First-principles data

SrNi2As2 [I4/mmm], +3% equibiaxial strain in (100), other strain components zero
functional: DFT-r2SCAN
density of states within about 0.2 eV of the Fermi energy: 0.628 states/eV per atom
E_strain: 15.51 meV atom⁻¹
mean in-plane stress σ_∥ (positive = tensile): 4.330 GPa

In2Al [I4/mcm]
functional: DFT-PBEsol
density of states within about 0.2 eV of the Fermi energy: 0.416 states/eV per atom
unscreened plasma energy averaged over polarisation directions: 8.995 eV
intraband plasma frequency ω_p (E ∥ ab): 9.087 eV
ħω_p,c: 8.807 eV
directionally averaged resistivity–mean free path product: 8.225 10⁻¹⁶ Ω m²
ρλ perpendicular to the c-axis: 8.083 10⁻¹⁶ Ω m²

Ba2AgCu [R3m]
functional: DFT-HSE06
density of states within about 0.2 eV of the Fermi energy: 0.593 states/eV per atom
Fermi velocity averaged over the Fermi surface: 4.367 10⁵ m/s

Mn2CrSn [F-43m]
functional: LDA (VWN)
density of states within about 0.2 eV of the Fermi energy: 1.896 states/eV per atom
Fermi velocity averaged over the Fermi surface: 1.364 10⁵ m/s
spin polarization P close to the Fermi level: -18.68 %
maximum atom-resolved spin moment: 3.120 Bohr magnetons

BaAu2Zn2 [I4/mmm]
functional: r2SCAN+SOC
density of states within about 0.2 eV of the Fermi energy: 0.437 states/eV per atom

TiRuNiZn [Pmmm]
functional: HISS
density of states within about 0.2 eV of the Fermi energy: 0.178 states/eV per atom
Fermi velocity averaged over the Fermi surface: 4.144 10⁵ m/s

LaAl2Si2 [P-3m1], (0001)-plane biaxial strain: +3%
functional: DFT-HSE06
density of states within about 0.2 eV of the Fermi energy: 0.308 states/eV per atom
E_strain: 15.41 meV atom⁻¹
mean in-plane stress σ_∥ (positive = tensile): 3.601 GPa

Cu3Au-type Pt3Sn, (001)-plane biaxial strain: -2%
functional: DFT-r2SCAN
density of states within about 0.2 eV of the Fermi energy: 0.264 states/eV per atom
Fermi velocity averaged over the Fermi surface: 3.486 10⁵ m/s
E_strain: 10.79 meV atom⁻¹
mean in-plane stress σ_∥ (positive = tensile): -5.635 GPa